Simulation summary

MgTe (Fm-3m)
functional: PBE+D3
calculated E_g: 0.45 eV
measured: MgTe (phase not stated): band gap = 3.49 eV

Si3GeSn2 (P3m1)
functional: r2SCAN
density of states within about 0.2 eV of the Fermi energy: 0.198 states/eV per atom